First-principles data

CuScCl4 (C2/c, No. 15) by r²SCAN+SOC → valence spin splitting 0.00 meV, valence spin splitting coefficient α 0.00 eV Å, conduction spin splitting 0.00 meV, conduction spin splitting coefficient α 0.00 eV Å
CaCuScTe2Se (Cmcm, No. 63) by r²SCAN+SOC → valence spin splitting 0.00 meV, valence spin splitting coefficient α 0.00 eV Å, conduction spin splitting 0.00 meV, conduction spin splitting coefficient α 0.00 eV Å